Simulation summary

Calculations on SrClBr (R-3m) (+1% biaxial strain in the (11-20) plane, other dimensions held) with r2SCAN meta-GGA yield a mean nearest-neighbor separation of 3.042 Å, a smallest first-neighbour distance of chlorine of 2.986 Å and a maximum first-shell bond length around chlorine of 3.116 Å. Calculations on PdAuAgIn (I-4m2) (-3.6% biaxial strain in the (100) plane, other dimensions held) with r2SCAN meta-GGA yield a mean nearest-neighbor separation of 2.766 Å, a smallest first-neighbour distance of gold of 2.772 Å and a maximum first-shell bond length around gold of 2.934 Å. Calculations on V2Al (Cmcm, no. 63) (biaxially strained by +3% in the (010) plane, cell otherwise fixed) with r2SCAN meta-GGA yield a mean nearest-neighbor separation of 2.601 Å, a smallest first-neighbour distance of vanadium of 2.582 Å and a maximum first-shell bond length around vanadium of 3.177 Å. Calculations on LaCuS2 (P3m1, no. 156) ([0001], [1-100] shear strain component = +1.5%) with HSE06 hybrid DFT yield a mean nearest-neighbor separation of 2.478 Å, a smallest first-neighbour distance of lanthanum of 2.802 Å and a maximum first-shell bond length around lanthanum of 2.951 Å. With r2SCAN meta-GGA, we obtain for Ba2TlTaO6 (Fm-3m, no. 225) (fixed Ra2TlTaO6 cell) a mean nearest-neighbor separation of 2.226 Å and a mean Ba-site bond distance (CN = 12) of 3.014 Å. Calculations on Mo2AuC (P63/mmc, no. 194) (fixed Nb2AuC cell) with r2SCAN meta-GGA yield a mean nearest-neighbor separation of 2.343 Å and a mean Mo-site bond distance (CN = 3) of 2.127 Å. With r2SCAN meta-GGA, we obtain for ordered In0.25Al0.75As (Amm2, no. 38) (fixed InAl3P4 cell) a mean nearest-neighbor separation of 2.390 Å and a mean As-site bond distance (CN = 4) of 2.417 Å. Calculations on TiAuAl (F-43m) (on the lattice of ZrAuAl) with r2SCAN meta-GGA yield a mean nearest-neighbor separation of 2.724 Å and a mean Ti-site bond distance (CN = 4) of 2.724 Å. Calculations on AgScS2 (P3m1, no. 156) (fixed AgAlS2 cell) with r2SCAN meta-GGA yield a mean nearest-neighbor separation of 2.416 Å and a mean Sc-site bond distance (CN = 6) of 2.501 Å. With r2SCAN+rVV10, we obtain for CdSnS2 (Amm2) (on the lattice of PbSnS2) a mean nearest-neighbor separation of 2.572 Å and a mean Cd-site bond distance (CN = 5) of 2.838 Å. Calculations on ordered Sn0.25Si0.75O2 (Cmmm, no. 65) (fixed GeSi3O8 cell) with r2SCAN meta-GGA yield a mean nearest-neighbor separation of 1.765 Å and a mean Sn-site bond distance (CN = 6) of 1.951 Å. With r2SCAN meta-GGA, we obtain for Ti3Mo3Ge2Si (P-62m, no. 189) (uniaxial ε_[0001] = +2%, ε⊥ = 0) a mean nearest-neighbor separation of 2.571 Å, a smallest first-neighbour distance of germanium of 2.629 Å and a maximum first-shell bond length around germanium of 2.745 Å. With r2SCAN meta-GGA, we obtain for ZrNbV4 (F-43m, no. 216) (uniaxial ε_[111] = +1%, ε⊥ = 0) a mean nearest-neighbor separation of 2.701 Å, a smallest first-neighbour distance of vanadium of 2.548 Å and a maximum first-shell bond length around vanadium of 2.577 Å. With r2SCAN meta-GGA, we obtain for Mg4LaY (F-43m) (-4.5% biaxial strain in the (110) plane, other dimensions held) a mean nearest-neighbor separation of 3.107 Å, a smallest first-neighbour distance of magnesium of 2.927 Å and a maximum first-shell bond length around magnesium of 3.070 Å. With r2SCAN meta-GGA, we obtain for Ba2Cu3P (Pmm2) (on the lattice of Ba2Pd3P) a mean nearest-neighbor separation of 2.753 Å and an average Cu-site bond length (first coordination sphere) of 2.519 Å. With HSE06 hybrid DFT, we obtain for BaPb2V6O18 (C2, no. 5) ([001], [010] shear strain component = +1.5%) a mean nearest-neighbor separation of 1.768 Å, a smallest first-neighbour distance of oxygen of 1.619 Å and a maximum first-shell bond length around oxygen of 1.809 Å.